DFT results

compound & symmetry & lab value & functional & remark & result \\
\hline
K3NaO2 & R-3m & - & HSE06 hybrid DFT & - & energy of formation -1.00 eV/atom \\
Rb$_{2}$NbVBr$_{6}$ & P-3m1, trigonal & - & r2SCAN+U+rVV10 & - & net moment 0.00 μB/atom \\
BaIn$_{4}$Te$_{3}$ & I4/mcm, tetragonal & - & r2SCAN+rVV10 & - & density 6.15 g/cm³; energy above competing phases 128 meV/atom; cohesive energy 3.16 eV/atom; states at Fermi level 0.04 per eV per atom \\
Pr2Fe3Co6Si9 & I4/mmm & - & DFT (PBEsol) & 4f moments left out; the magnetic order is undecided & net moment 0.08 μB/atom \\
KF·2H$_{2}$O & Pmc2$_{1}$, orthorhombic & density = 1.671 g/cm³ (orthorhombic) & DFT (PBE) & - & density 1.61 g/cm³; energy above competing phases 1 meV/atom; cohesive energy 3.63 eV/atom \\
YCo2Ge2 & I4/mmm & - & r2SCAN meta-GGA & - & shear modulus 74 GPa; Young's modulus 184 GPa \\
ZnInSbTe & Pmn21 & - & r2SCAN+rVV10 & - & volume 31.4 Å³/atom \\
CoVO$_{3}$ & C2/m, monoclinic & - & r2SCAN+U & - & volume 13.1 Å³/atom \\
La2NiMnO6 & C2/m & - & r2SCAN+U & - & volume 11.6 Å³/atom \\
LiBiHf$_{2}$O$_{6}$ & Pmc2$_{1}$, orthorhombic & - & r2SCAN meta-GGA & - & volume 12.7 Å³/atom \\
LaCuS$_{2}$ & P2$_{1}$/c, monoclinic & - & HSE06 hybrid DFT & - & computed band gap 2.20 eV \\
MgZrNi & Fmmm, orthorhombic & - & r2SCAN meta-GGA & the magnetic order is undecided & largest atomic moment 0.18 μB; magnetisation 0.08 T; size of the spin polarisation at Fermi level 12 %; lead of parallel spins over the best other order 1 meV per magnetic atom \\
Ni$_{2}$AlSi & Pmc2$_{1}$, orthorhombic & - & DFT (PBE) & - & net moment 0.00 μB/atom \\
RbKMnFe$_{4}$O$_{9}$ & Cmcm, orthorhombic & - & r2SCAN+U & - & energy of formation -1.78 eV/atom \\
Ce1 Cu2 Si2 & No. 139 & - & r2SCAN meta-GGA & - & net moment 0.00 μB/atom \\
KAgF4 & I4/mcm & - & r2SCANh & - & net moment 0.00 μB/atom \\